{"compound": "pristine (100) facet of Cu", "system": "ordered monolayer of the phosphonic acid C10H6F17O3P (R-PO(OH)2 → RPO3H* + ½ H2, R = 1H,1H,2H,2H-perfluorodecyl), areal density 2.63 nm⁻², 1-molecule supercell", "method": "rev-vdW-DF2", "remark": "this kind of calculation missed its lab check; such changes were mostly too negative", "change in work function on coating [eV]": 0.27}
{"compound": "α-cristobalite SiO2(101) with 4.9 single silanols per nm²", "system": "ordered monolayer of the silanetriol C12H12O3Si (O-H* + R-Si(OH)3 → O-Si(OH)2R* + H2O, R = biphenyl-4-yl), 2.45 molecules per nm², 1 per cell", "method": "r2SCAN+rVV10 on rev-vdW-DF2 geometries", "remark": "this kind of calculation missed its lab check; such changes were mostly too negative; the silanes aren't cross-linked", "change in work function on coating (the step in the vacuum level, with no band bending) [eV]": -1.85}
{"compound": "pristine (110) facet of W", "system": "ordered monolayer of the amine C6H7N (R-NH2 → RNH2*, R = phenyl), areal density 4.72 nm⁻², 2-molecule supercell", "method": "rev-vdW-DF2", "remark": "this kind of calculation missed its lab check; such changes were mostly too negative", "change in work function on coating [eV]": -2.50}
{"compound": "pristine (0001) facet of Ru", "system": "ordered monolayer of the alcohol C4H10O (R-OH → RO* + ½ H2, R = butyl), areal density 5.29 nm⁻², 1-molecule supercell", "method": "r2SCAN+rVV10 on rev-vdW-DF2 geometries", "remark": "this kind of calculation missed its lab check; such changes were mostly too negative", "change in work function on coating [eV]": -2.16}
{"compound": "pristine (110) facet of Ta", "system": "ordered monolayer of the thiol C4H10S (R-SH → RS* + ½ H2, R = butyl), areal density 5.21 nm⁻², 2-molecule supercell", "method": "optB88-vdW on rev-vdW-DF2 geometries", "remark": "this kind of calculation missed its lab check; such changes were mostly too negative; noisy by about 0.05 eV", "change in work function on coating [eV]": -2.55}
{"compound": "HfO2(001) (monoclinic, clean surface)", "system": "ordered monolayer of the amine C12H27N (R-NH2 → RNH2*, R = dodecyl), areal density 2.53 nm⁻², 2-molecule supercell", "method": "rev-vdW-DF2", "remark": "this kind of calculation missed its lab check; such changes were mostly too negative; includes a rearrangement of the surface", "change in work function on coating (the step in the vacuum level, with no band bending) [eV]": -1.62}
{"compound": "pristine (110) facet of Mo", "system": "ordered monolayer of the thiol C8H18S (R-SH → RS* + ½ H2, R = octyl), areal density 4.77 nm⁻², 1-molecule supercell", "method": "rev-vdW-DF2", "remark": "this kind of calculation missed its lab check; such changes were mostly too negative", "change in work function on coating [eV]": -2.07}
{"compound": "bare monoclinic WO3(001)", "system": "ordered monolayer of the thiol C11H22S (R-SH → RS* + H*, R = undec-10-enyl, H* on a surface anion), 3.69 molecules per nm², 2 per cell", "method": "optB88-vdW on rev-vdW-DF2 geometries", "remark": "this kind of calculation missed its lab check; such changes were mostly too negative; protons moved, so the layer isn't quite the equation's product", "change in work function on coating (the step in the vacuum level, with no band bending) [eV]": -1.72}
{"compound": "bare rutile SnO2(110)", "system": "ordered monolayer of the thiol C4H10S (R-SH → RS* + H*, R = butyl, H* on a surface anion), areal density 3.11 nm⁻², 2-molecule supercell", "method": "rev-vdW-DF2", "remark": "this kind of calculation missed its lab check; sensitive to the slab's thickness; such changes were mostly too negative", "change in work function on coating (the step in the vacuum level, with no band bending) [eV]": -1.37}
{"compound": "bare rutile TiO2(110)", "system": "ordered monolayer of the thiol C18H38S (R-SH → RS* + H*, R = octadecyl, H* on a surface anion), 3.49 molecules per nm², 2 per cell", "method": "rev-vdW-DF2", "remark": "this kind of calculation missed its lab check; sensitive to the slab's thickness; such changes were mostly too negative; protons moved, so the layer isn't quite the equation's product", "change in work function on coating (the step in the vacuum level, with no band bending) [eV]": -1.15}
{"compound": "pristine (111) facet of Au", "system": "ordered monolayer of the phosphonic acid C8H19O3P (R-PO(OH)2 → RPO3H* + ½ H2, R = octyl), areal density 3.92 nm⁻², 2-molecule supercell", "method": "optB88-vdW on rev-vdW-DF2 geometries", "remark": "this kind of calculation missed its lab check; such changes were mostly too negative; noisy by about 0.05 eV; without the herringbone reconstruction", "change in work function on coating [eV]": -0.65}
{"compound": "hydroxylated α-Al2O3(0001), with 15.3 bridging OH per nm²", "system": "ordered monolayer of the silanetriol C12H28O3Si (O-H* + R-Si(OH)3 → O-Si(OH)2R* + H2O, R = dodecyl), 3.41 molecules per nm², 2 per cell", "method": "optB88-vdW on rev-vdW-DF2 geometries", "remark": "this kind of calculation missed its lab check; such changes were mostly too negative; the silanes aren't cross-linked", "change in work function on coating (the step in the vacuum level, with no band bending) [eV]": 1.32}